WC gives Rb<sub>2</sub>CdI<sub>2</sub>Cl<sub>2</sub> (No. 139) (remark: doubtful: it includes the strain energy of another functional's geometry) a mixing enthalpy with respect to I4/mmm Rb<sub>2</sub>CdCl<sub>4</sub> and I4/mmm Rb<sub>2</sub>CdI<sub>4</sub> of -30.47 meV/atom.